elementary step CH4* → CH3* + H* on the Al/Cu-terminated θ-CuAl2(101) surface; harmonic transition-state theory on rev-vdW-DF2 (remark: this method missed its lab check on barriers); log10 of the rate constant of the forward reaction in s⁻¹ at 200 °C -5.1; log10 of the rate constant of the forward reaction in s⁻¹ at 300 °C -2.4; log10 of the rate constant of the forward reaction in s⁻¹ at 400 °C -0.5; log10(k_rev/s⁻¹) at 300 °C, per site at unit coverages 0.4; log10 of the reactive sticking probability at 300 °C -13.7
reaction Rh(EtCp)(cod)* → Rh(cyclo[CH2CH2CHCHCH2CHCHCH])(EtCp)* + H* on Rh(211), cod: 1,5-cyclooctadiene; harmonic transition-state theory on r2SCAN+rVV10//rev-vdW-DF2 (remark: the same calculation in rev-vdW-DF2 missed its lab check on barriers; an adsorbate's ring lies on the surface, and has nearly left its metal; the slab's lower magnetic state isn't used); log10 of the rate constant of the forward reaction in s⁻¹ at 200 °C 8.7; log10 of the rate constant of the forward reaction in s⁻¹ at 300 °C 9.5; log10 of the rate constant of the forward reaction in s⁻¹ at 400 °C 10.1; log10(k_rev/s⁻¹) at 300 °C, per site at unit coverages -1.7
reaction Ti(CH3)Cl3* → Ti(CH2)Cl3* + H* on Al-terminated γ-TiAl(110) precovered with 8.8 Cl per nm², simulation cell of 1.37 nm² in the surface plane; harmonic transition-state theory on r2SCAN+rVV10//rev-vdW-DF2 (remark: the same calculation in rev-vdW-DF2 missed its lab check on clean surfaces' barriers; the surface itself rearranges; the layer rearranges into a lower form than its reference; an adsorbed state may be short-lived; the layer has a lower arrangement that the search missed; counts from the reactant's rearranged layer; the search may have missed a lower arrangement of the layer; may include a further rebuilding of the surface; the layer is metastable; the slab's lower magnetic state isn't used; may be too fast, as any rise to the separated fragments isn't counted); log10 of the rate constant of the forward reaction in s⁻¹ at 200 °C -0.1; log10 of the rate constant of the forward reaction in s⁻¹ at 300 °C 2.0; log10 of the rate constant of the forward reaction in s⁻¹ at 400 °C 3.5
the reaction cyclo[CCCH2CH2CCCH2CH]* → cyclo[CCCH2CH2CCCHCH]* + H* on Ir(100); harmonic transition-state theory on r2SCAN+rVV10//rev-vdW-DF2 (remark: the same calculation in rev-vdW-DF2 missed its lab check on barriers); log10 of the rate constant of the forward reaction in s⁻¹ at 200 °C 4.6; log10 of the rate constant of the forward reaction in s⁻¹ at 300 °C 6.3; log10 of the rate constant of the forward reaction in s⁻¹ at 400 °C 7.5; log10(k_rev/s⁻¹) at 300 °C, per site at unit coverages 2.6
Al(CH3CH(CH2)CH3)(acac)* → Al(acac)* + CH3CH(CH2)CH3* on the Al/Ru-terminated RuAl(110) surface, acac: acetylacetonate; harmonic transition-state theory on RPBE//rev-vdW-DF2; log10 of the rate constant of the forward reaction in s⁻¹ at 200 °C 8.2; log10 of the rate constant of the forward reaction in s⁻¹ at 300 °C 9.3; log10 of the rate constant of the forward reaction in s⁻¹ at 400 °C 10.1; log10(k_rev/s⁻¹) at 300 °C, per site at unit coverages 1.4
elementary step Mo(cyclo[C(CHCH3)CHCHCHCHCH])(ads) → Mo(ads) + cyclo[C(CHCH3)CHCHCHCHCH](ads) on the Mo(110) surface; harmonic transition-state theory on r2SCAN+rVV10//rev-vdW-DF2 (remark: the same calculation in rev-vdW-DF2 missed its lab check on barriers; an adsorbate's ring lies on the surface, and has nearly left its metal; close to its periodic image, so may depend on the cell's size); log10 of the rate constant of the forward reaction in s⁻¹ at 200 °C 6.5; log10 of the rate constant of the forward reaction in s⁻¹ at 300 °C 7.7; log10 of the rate constant of the forward reaction in s⁻¹ at 400 °C 8.5
surface reaction CH2* ⟶ CH* + H* over Si-terminated MnP-type RhSi (011) (b < a < c) bearing 12.6 Si per nm² of precoverage, simulation cell of 1.58 nm² in the surface plane; harmonic transition-state theory on r2SCAN+rVV10//rev-vdW-DF2 (remark: the same calculation in rev-vdW-DF2 missed its lab check on clean surfaces' barriers; the search may have missed a lower arrangement of the layer); log10 of the rate constant of the forward reaction in s⁻¹ at 200 °C -1.1; log10 of the rate constant of the forward reaction in s⁻¹ at 300 °C 1.4; log10 of the rate constant of the forward reaction in s⁻¹ at 400 °C 3.2; log10(k_rev/s⁻¹) at 300 °C, per site at unit coverages -4.1
reaction Ni(Me-amd)* + H* → Ni* + HMe-amd* on Ni/Si-terminated NiSi(010) (axes b < a < c), HMe-amd: N,N'-dimethylacetamidine, Me-amd: N,N'-dimethylacetamidinate; harmonic transition-state theory on r2SCAN+rVV10//rev-vdW-DF2 (remark: the same calculation in rev-vdW-DF2 missed its lab check on barriers; the saddle is only one stage's, and another may be higher; DFT didn't follow the whole path); 200 °C forward rate constant per site at unit coverages, log10(k/s⁻¹) -1.2; 300 °C forward rate constant per site at unit coverages, log10(k/s⁻¹) 1.4; 400 °C forward rate constant per site at unit coverages, log10(k/s⁻¹) 3.2; log10(k_rev/s⁻¹) at 300 °C, per site at unit coverages 5.7
the reaction Ni(C2H4)Cl* → NiCl* + C2H4* on Al-terminated Ni2Al3(10-11); harmonic transition-state theory on r2SCAN+rVV10//rev-vdW-DF2 (remark: the same calculation in rev-vdW-DF2 missed its lab check on barriers; a bond is so stretched that an adsorbate may be little more than its pieces; the barrier may be too low, as DFT didn't follow the whole path); log10 of the rate constant of the forward reaction in s⁻¹ at 200 °C 4.0; log10 of the rate constant of the forward reaction in s⁻¹ at 300 °C 5.6; log10 of the rate constant of the forward reaction in s⁻¹ at 400 °C 6.6
SiH4(ads) → SiH3(ads) + H(ads) on TaSi2(10-12) (Si termination, Si precoverage 11.8 nm⁻²), simulation cell of 1.53 nm² in the surface plane; harmonic transition-state theory on r2SCAN+rVV10//rev-vdW-DF2 (remark: the same calculation in rev-vdW-DF2 missed its lab check on clean surfaces' barriers); log10 of the rate constant of the forward reaction in s⁻¹ at 200 °C 7.2; log10 of the rate constant of the forward reaction in s⁻¹ at 300 °C 8.0; log10 of the rate constant of the forward reaction in s⁻¹ at 400 °C 8.6; log10(k_rev/s⁻¹) at 300 °C, per site at unit coverages -3.3; log10 of the reactive sticking probability at 300 °C -3.6
surface reaction AlI3(ads) → AlI2(ads) + I(ads) on Al/Ni-terminated NiAl(110) initially covered with CO at 8.5 per nm², simulation cell of 0.94 nm² in the surface plane; harmonic transition-state theory on optB88-vdW//rev-vdW-DF2 (remark: the same calculation in rev-vdW-DF2 missed its lab check on clean surfaces' barriers; may be too fast, as any rise to the separated fragments isn't counted); log10 of the rate constant of the forward reaction in s⁻¹ at 200 °C 4.4; log10 of the rate constant of the forward reaction in s⁻¹ at 300 °C 5.7; log10 of the rate constant of the forward reaction in s⁻¹ at 400 °C 6.5
Al(CH3)2Cl(ads) → Al(CH3)2(ads) + Cl(ads) on Al-terminated Al3Ta(110) at an Cl precoverage of 8.6 nm⁻², simulation cell of 1.4 nm² in the surface plane; harmonic transition-state theory on optB88-vdW//rev-vdW-DF2 (remark: the same calculation in rev-vdW-DF2 missed its lab check on clean surfaces' barriers; the surface itself rearranges; an adsorbed state may be short-lived; the layer has a lower arrangement that the search missed; the layer rearranges into a higher form than its reference, and a lower one may exist; may include a further rebuilding of the surface; may be too fast, as any rise to the separated fragments isn't counted; the reactant is unbound in this method, so this means little); log10 of the rate constant of the forward reaction in s⁻¹ at 200 °C 5.4; log10 of the rate constant of the forward reaction in s⁻¹ at 300 °C 7.0; log10 of the rate constant of the forward reaction in s⁻¹ at 400 °C 8.1
formation of SiH3* and HCl* from SiH4* and Cl* on the silicon-terminated HfSi(210) surface (indexed with b < c < a); harmonic transition-state theory on r2SCAN+rVV10//rev-vdW-DF2 (remark: the same calculation in rev-vdW-DF2 missed its lab check on barriers; the path's real top is probably higher; only an estimate, as no saddle converged; a reactant or product has no intact minimum); 200 °C forward rate constant per site at unit coverages, log10(k/s⁻¹) -8.3; 300 °C forward rate constant per site at unit coverages, log10(k/s⁻¹) -4.4; 400 °C forward rate constant per site at unit coverages, log10(k/s⁻¹) -1.7
SiH3CH3* → CH3* + SiH3* on Si/NiSi2(111) (Si-terminated substrate, 15.6 added Si/nm²), simulation cell of 1.15 nm² in the surface plane; harmonic transition-state theory on r2SCAN+rVV10//rev-vdW-DF2 (remark: the same calculation in rev-vdW-DF2 missed its lab check on clean surfaces' barriers); log10 of the rate constant of the forward reaction in s⁻¹ at 200 °C -8.0; log10 of the rate constant of the forward reaction in s⁻¹ at 300 °C -4.6; log10 of the rate constant of the forward reaction in s⁻¹ at 400 °C -2.3; log10 of the reactive sticking probability at 300 °C -17.3
cyclo[CH(O)CHCHCHCHCH]* → C6H6* + O* on W(110); harmonic transition-state theory on rev-vdW-DF2 (remark: this method missed its lab check on barriers); log10 of the rate constant of the forward reaction in s⁻¹ at 200 °C 11.4; log10 of the rate constant of the forward reaction in s⁻¹ at 300 °C 11.8; log10 of the rate constant of the forward reaction in s⁻¹ at 400 °C 12.0; log10(k_rev/s⁻¹) at 300 °C, per site at unit coverages -5.4
reaction AlH3(N(CH3)3)* → AlH3* + N(CH3)3* on Al/Sc-terminated Al3Sc(111) precovered with 2.5 (MeCp) per nm², simulation cell of 2.03 nm² in the surface plane; harmonic transition-state theory on RPBE//rev-vdW-DF2 (remark: the surface itself rearranges; the layer rearranges into a higher form than its reference, and a lower one may exist; it may split as it lands; may include a further rebuilding of the surface; may be too fast, as any rise to the separated fragments isn't counted; the reactant is unbound in this method, so this means little); log10 of the rate constant of the forward reaction in s⁻¹ at 200 °C 8.9; log10 of the rate constant of the forward reaction in s⁻¹ at 300 °C 9.5; log10 of the rate constant of the forward reaction in s⁻¹ at 400 °C 9.9